DFT results

We ran rVV10 on orthorhombic Nb₃Se₈V (Imm2, No. 44) and found that its density of electronic states g(E) within roughly 0.4 eV on either side of the Fermi level is 0.533 states/eV per atom, its spin polarization P close to the Fermi level is -13.73 %, its largest on-site spin moment is 1.188 μB and its E_mix (ref. NbSe₂ and VSe₂, both P63/mmc) is 2.097 meV/atom.
When tetragonal Ga₂MgSe₄ (P4̄2m, No. 111) is calculated with DFT (PBEsol), the volume per atom is 25 Å³/atom.
When monoclinic CdIr₄Mg₆Si₄Zn (Cm, No. 8) is calculated with vdW-DF2, the density of electronic states g(E) within roughly 0.4 eV on either side of the Fermi level is 0.230 states/eV per atom.
We ran HSE06 hybrid DFT on hexagonal Fe₆GaMn (P6̄m2, No. 187) and found that its density of electronic states g(E) within roughly 0.4 eV on either side of the Fermi level is 0.390 states/eV per atom, its spin polarization P close to the Fermi level is -47.78 % and its largest on-site spin moment is 3.998 μB.
We ran r2SCAN meta-GGA on a neutral Fe vacancy in Ca2FeIrO6 (C2/m) (40-atom cell) (remark: not the ground state; doubtful) and found that its density of electronic states g(E) within roughly 0.4 eV on either side of the Fermi level is 0.222 states/eV per atom, its spin polarization P close to the Fermi level is 8.41 % and its total magnetization of the cell is 25.89 μB.
We ran HSE12 on a zinc-on-gold substitution (next to 6 Ag and 6 Au) in trigonal Ag₂Au₇ (P3̄1m, No. 162) (1 out of 21) (remark: doubtful) and found that its density of electronic states g(E) within roughly 0.4 eV on either side of the Fermi level is 0.241 states/eV per atom.
When monoclinic MgPbSSe (C2/m, No. 12) is calculated with r2SCAN meta-GGA (remark: doubtful), the electron effective mass is 0.32 m₀.
When a tetragonal Mo₄Ta₅(110) slab (I4/mmm, No. 139) (slab thickness = 13.6 Å) is calculated with PET-MAD-S 1.6 (machine-learned potential), the surface energy per unit area is 2.7 J m⁻².
We ran HSE06 hybrid DFT on tetragonal Ba₂F₂FeO₂ (I4/mmm, No. 139) and found that its net spin moment is 0.6 μB/atom.
When Pb substituting for As in Mn3As (P21/m) (1 in 8) is calculated with r2SCAN meta-GGA, the largest on-site spin moment is 4.213 μB.
We ran HSE06 hybrid DFT on the neutral carbon self-interstitial in hexagonal C₃SiZr₄ (P6₃/mmc, No. 194) (64-atom supercell, referenced to the pure elements) (remark: doubtful: it includes the strain energy of another functional's geometry) and found that its formation energy is 1.1 eV.
We ran DFT (PBEsol) on TaWMo2C4 (P3m1) and found that its density of electronic states g(E) within roughly 0.4 eV on either side of the Fermi level is 0.343 states/eV per atom.
We ran HSE06 hybrid DFT on a fergusonite LuNbO₄(110) slab (slab thickness = 9.3 Å) and found that its mean nearest-neighbour distance is 1.923 angstrom, its film thickness (nucleus to nucleus) is 8.529 angstrom and its shortest interatomic contact is 1.819 angstrom.
When an antimony-on-tellurium substitution in tetragonal MnTe (I4̄m2, No. 119) (1 out of 16) is calculated with DFT (PBEsol), the calculated largest Eg near the Fermi energy is 0.688 eV and the calculated energy gap between occupied and unoccupied states is 0.000 eV. In the lab, undoped MnTe (hexagonal, P63/mmc) shows an optical gap of 1.25 eV (300 K, optical absorption and reflection).
We ran r2SCAN meta-GGA on a cobalt-on-antimony substitution in famatinite Cu₃S₄Sb (1 out of 4) and found that its a-axis lattice constant is 5.313 angstrom, its lattice parameter c is 10.65 angstrom, its doped-site bond distance d_avg, averaged over the 4 nearest neighbours is 2.214 angstrom and its volume change per atom is -2.985 %.
We ran PBEsol+DMFT on cubic CrTa₃ (Fm3̄m, No. 225) and found that its calculated energy gap is 0.0 eV.